Simulation summary

r2SCAN meta-GGA predicts that PdSnSe in P213 has an imaginary dielectric function ε2 (interband only) at 0.5 eV of 14, an imaginary dielectric function ε2 (interband only) at 0.75 eV of 14, an imaginary dielectric function ε2 (interband only) at 1 eV of 31, an imaginary dielectric function ε2 (interband only) at 1.25 eV of 36, an imaginary dielectric function ε2 (interband only) at 1.5 eV of 24 and an imaginary dielectric function ε2 (interband only) at 2 eV of 24.
r2SCAN meta-GGA predicts that orthorhombic CaMgIr in Pnma, No. 62 has an imaginary dielectric function ε2 (interband only) at 3 eV of 11 and an imaginary dielectric function ε2 (interband only) at 5 eV of 4.7.
r2SCAN meta-GGA gives tetragonal CaNiZnSi₂ in I-4m2, No. 119 an imaginary dielectric function ε2 (interband only) at 0.5 eV of 29, an imaginary dielectric function ε2 (interband only) at 0.75 eV of 32, an imaginary dielectric function ε2 (interband only) at 1 eV of 22, an imaginary dielectric function ε2 (interband only) at 1.25 eV of 12, an imaginary dielectric function ε2 (interband only) at 1.5 eV of 9.1 and an imaginary dielectric function ε2 (interband only) at 2 eV of 9.3.
r2SCAN meta-GGA gives orthorhombic Y₄Ir₃Ga in Pmm2, No. 25 an imaginary dielectric function ε2 (interband only) at 3 eV of 13 and an imaginary dielectric function ε2 (interband only) at 5 eV of 6.2.
r2SCAN meta-GGA predicts that ScNiSn3 in Cmmm has an imaginary dielectric function ε2 (interband only) at 3 eV of 16 and an imaginary dielectric function ε2 (interband only) at 5 eV of 8.5.
r2SCAN meta-GGA predicts that orthorhombic Ba₃Au₃Zn₈ in Immm, No. 71 has an imaginary dielectric function ε2 (interband only) at 0.5 eV of 86, an imaginary dielectric function ε2 (interband only) at 0.75 eV of 39, an imaginary dielectric function ε2 (interband only) at 1 eV of 23, an imaginary dielectric function ε2 (interband only) at 1.25 eV of 20, an imaginary dielectric function ε2 (interband only) at 1.5 eV of 17 and an imaginary dielectric function ε2 (interband only) at 2 eV of 13.
r2SCAN meta-GGA predicts that monoclinic ordered AuIn₀.₅Ga₀.₅ in P2₁/m, No. 11 has an imaginary dielectric function ε2 (interband only) at 0.5 eV of 93, an imaginary dielectric function ε2 (interband only) at 0.75 eV of 72, an imaginary dielectric function ε2 (interband only) at 1 eV of 70, an imaginary dielectric function ε2 (interband only) at 1.25 eV of 47, an imaginary dielectric function ε2 (interband only) at 1.5 eV of 40 and an imaginary dielectric function ε2 (interband only) at 2 eV of 23.
r2SCAN meta-GGA gives SrCa6Ag2 in C2/m an imaginary dielectric function ε2 (interband only) at 3 eV of 1.9 and an imaginary dielectric function ε2 (interband only) at 5 eV of 2.5.
r2SCAN meta-GGA predicts that Cu5Au2 in C2/m has an imaginary dielectric function ε2 (interband only) at 0.5 eV of 62, an imaginary dielectric function ε2 (interband only) at 0.75 eV of 18, an imaginary dielectric function ε2 (interband only) at 1 eV of 6.6, an imaginary dielectric function ε2 (interband only) at 1.25 eV of 3.2, an imaginary dielectric function ε2 (interband only) at 1.5 eV of 2.0 and an imaginary dielectric function ε2 (interband only) at 2 eV of 8.4.
r2SCAN meta-GGA gives Cu3AgZn2 in C2/m an imaginary dielectric function ε2 (interband only) at 0.5 eV of 105, an imaginary dielectric function ε2 (interband only) at 0.75 eV of 33, an imaginary dielectric function ε2 (interband only) at 1 eV of 11, an imaginary dielectric function ε2 (interband only) at 1.25 eV of 5.4, an imaginary dielectric function ε2 (interband only) at 1.5 eV of 3.1 and an imaginary dielectric function ε2 (interband only) at 2 eV of 1.7.
r2SCAN meta-GGA gives tetragonal Sc₅Pt₄Au in P4/mmm, No. 123 an imaginary dielectric function ε2 (interband only) at 0.5 eV of 47, an imaginary dielectric function ε2 (interband only) at 0.75 eV of 14, an imaginary dielectric function ε2 (interband only) at 1 eV of 9.8, an imaginary dielectric function ε2 (interband only) at 1.25 eV of 8.9, an imaginary dielectric function ε2 (interband only) at 1.5 eV of 7.2 and an imaginary dielectric function ε2 (interband only) at 2 eV of 5.2.
r2SCAN+rVV10 gives tetragonal Sn₄BiSb₅ in I4/mmm, No. 139 an imaginary dielectric function ε2 (interband only) at 0.5 eV of 80, an imaginary dielectric function ε2 (interband only) at 0.75 eV of 65, an imaginary dielectric function ε2 (interband only) at 1 eV of 81, an imaginary dielectric function ε2 (interband only) at 1.25 eV of 49, an imaginary dielectric function ε2 (interband only) at 1.5 eV of 38 and an imaginary dielectric function ε2 (interband only) at 2 eV of 19.
r2SCAN meta-GGA gives tetragonal Ca₂ZnIn in P4/mmm, No. 123 an imaginary dielectric function ε2 (interband only) at 3 eV of 7.2 and an imaginary dielectric function ε2 (interband only) at 5 eV of 4.2.
r2SCAN meta-GGA predicts that monoclinic Zr₃PdGa₃ in C2/m, No. 12 has an imaginary dielectric function ε2 (interband only) at 0.5 eV of 61, an imaginary dielectric function ε2 (interband only) at 0.75 eV of 46, an imaginary dielectric function ε2 (interband only) at 1 eV of 34, an imaginary dielectric function ε2 (interband only) at 1.25 eV of 25, an imaginary dielectric function ε2 (interband only) at 1.5 eV of 21 and an imaginary dielectric function ε2 (interband only) at 2 eV of 15.
r2SCAN meta-GGA gives orthorhombic ordered Ta₀.₂₅Nb₀.₇₅Mo in Pmmm, No. 47 an imaginary dielectric function ε2 (interband only) at 0.5 eV of 52, an imaginary dielectric function ε2 (interband only) at 0.75 eV of 33, an imaginary dielectric function ε2 (interband only) at 1 eV of 28, an imaginary dielectric function ε2 (interband only) at 1.25 eV of 28, an imaginary dielectric function ε2 (interband only) at 1.5 eV of 25 and an imaginary dielectric function ε2 (interband only) at 2 eV of 18.
r2SCAN meta-GGA gives Li2Au4AlSn in R-3m an imaginary dielectric function ε2 (interband only) at 0.5 eV of 56, an imaginary dielectric function ε2 (interband only) at 0.75 eV of 50, an imaginary dielectric function ε2 (interband only) at 1 eV of 45, an imaginary dielectric function ε2 (interband only) at 1.25 eV of 29, an imaginary dielectric function ε2 (interband only) at 1.5 eV of 21 and an imaginary dielectric function ε2 (interband only) at 2 eV of 23.
r2SCAN meta-GGA predicts that orthorhombic Pd₂GaBi in Pmmn, No. 59 has an imaginary dielectric function ε2 (interband only) at 3 eV of 11 and an imaginary dielectric function ε2 (interband only) at 5 eV of 6.9.
r2SCAN meta-GGA gives ScZrIrAg in F-43m an imaginary dielectric function ε2 (interband only) at 3 eV of 8.3 and an imaginary dielectric function ε2 (interband only) at 5 eV of 10.
r2SCAN meta-GGA predicts that Hf12Al3Sn in P4/mmm has an imaginary dielectric function ε2 (interband only) at 3 eV of 15 and an imaginary dielectric function ε2 (interband only) at 5 eV of 7.8.
r2SCAN meta-GGA gives tetragonal SrRu₄Sn₆ in I-42m, No. 121 an imaginary dielectric function ε2 (interband only) at 3 eV of 19 and an imaginary dielectric function ε2 (interband only) at 5 eV of 9.9.
r2SCAN meta-GGA predicts that cubic Dy₃Ni₆Al₂ in Im-3m, No. 229 has an imaginary dielectric function ε2 (interband only) at 3 eV of 10 and an imaginary dielectric function ε2 (interband only) at 5 eV of 6.2.
r2SCAN+rVV10 gives trigonal BiSb₂Te₃ in P-3m1, No. 164 an imaginary dielectric function ε2 (interband only) at 3 eV of 15 and an imaginary dielectric function ε2 (interband only) at 5 eV of 2.8.
r2SCAN meta-GGA predicts that tetragonal Mn₆NiRh in P4/mmm, No. 123 has an imaginary dielectric function ε2 (interband only) at 0.5 eV of 24, an imaginary dielectric function ε2 (interband only) at 0.75 eV of 20, an imaginary dielectric function ε2 (interband only) at 1 eV of 22, an imaginary dielectric function ε2 (interband only) at 1.25 eV of 30, an imaginary dielectric function ε2 (interband only) at 1.5 eV of 35 and an imaginary dielectric function ε2 (interband only) at 2 eV of 34.
r2SCAN meta-GGA predicts that Hf2IrB2 in P4/mbm has an imaginary dielectric function ε2 (interband only) at 0.5 eV of 23, an imaginary dielectric function ε2 (interband only) at 0.75 eV of 17, an imaginary dielectric function ε2 (interband only) at 1 eV of 20, an imaginary dielectric function ε2 (interband only) at 1.25 eV of 22, an imaginary dielectric function ε2 (interband only) at 1.5 eV of 17 and an imaginary dielectric function ε2 (interband only) at 2 eV of 16.
r2SCAN meta-GGA gives tetragonal La₄Mg in I4/mmm, No. 139 an imaginary dielectric function ε2 (interband only) at 0.5 eV of 63, an imaginary dielectric function ε2 (interband only) at 0.75 eV of 48, an imaginary dielectric function ε2 (interband only) at 1 eV of 48, an imaginary dielectric function ε2 (interband only) at 1.25 eV of 40, an imaginary dielectric function ε2 (interband only) at 1.5 eV of 32 and an imaginary dielectric function ε2 (interband only) at 2 eV of 21.
r2SCAN meta-GGA predicts that tetragonal Y₂Pt₄ZnGe₃ in P-4m2, No. 115 has an imaginary dielectric function ε2 (interband only) at 0.5 eV of 71, an imaginary dielectric function ε2 (interband only) at 0.75 eV of 41, an imaginary dielectric function ε2 (interband only) at 1 eV of 27, an imaginary dielectric function ε2 (interband only) at 1.25 eV of 19, an imaginary dielectric function ε2 (interband only) at 1.5 eV of 17 and an imaginary dielectric function ε2 (interband only) at 2 eV of 10.
r2SCAN meta-GGA gives Ba2MgIn3 in Cm an imaginary dielectric function ε2 (interband only) at 0.5 eV of 27, an imaginary dielectric function ε2 (interband only) at 0.75 eV of 17, an imaginary dielectric function ε2 (interband only) at 1 eV of 20, an imaginary dielectric function ε2 (interband only) at 1.25 eV of 23, an imaginary dielectric function ε2 (interband only) at 1.5 eV of 28 and an imaginary dielectric function ε2 (interband only) at 2 eV of 23.
r2SCAN meta-GGA gives CaGa2Al2 in I4/mmm an imaginary dielectric function ε2 (interband only) at 0.5 eV of 29, an imaginary dielectric function ε2 (interband only) at 0.75 eV of 22, an imaginary dielectric function ε2 (interband only) at 1 eV of 14, an imaginary dielectric function ε2 (interband only) at 1.25 eV of 14, an imaginary dielectric function ε2 (interband only) at 1.5 eV of 19 and an imaginary dielectric function ε2 (interband only) at 2 eV of 28.
r2SCAN+rVV10 gives La4Ni3Bi8 in P-4m2 an imaginary dielectric function ε2 (interband only) at 0.5 eV of 83, an imaginary dielectric function ε2 (interband only) at 0.75 eV of 40, an imaginary dielectric function ε2 (interband only) at 1 eV of 22, an imaginary dielectric function ε2 (interband only) at 1.25 eV of 13, an imaginary dielectric function ε2 (interband only) at 1.5 eV of 9.7 and an imaginary dielectric function ε2 (interband only) at 2 eV of 11.
r2SCAN meta-GGA gives tetragonal WRh₄Zn₃ in P4/mmm, No. 123 an imaginary dielectric function ε2 (interband only) at 3 eV of 28 and an imaginary dielectric function ε2 (interband only) at 5 eV of 7.4.
r2SCAN meta-GGA gives monoclinic HfNi₃Zn₉ in C2/m, No. 12 an imaginary dielectric function ε2 (interband only) at 0.5 eV of 142, an imaginary dielectric function ε2 (interband only) at 0.75 eV of 84, an imaginary dielectric function ε2 (interband only) at 1 eV of 42, an imaginary dielectric function ε2 (interband only) at 1.25 eV of 25, an imaginary dielectric function ε2 (interband only) at 1.5 eV of 20 and an imaginary dielectric function ε2 (interband only) at 2 eV of 17.
r2SCAN meta-GGA gives orthorhombic ZrCoAl₄ in Pmma, No. 51 an imaginary dielectric function ε2 (interband only) at 3 eV of 18 and an imaginary dielectric function ε2 (interband only) at 5 eV of 11.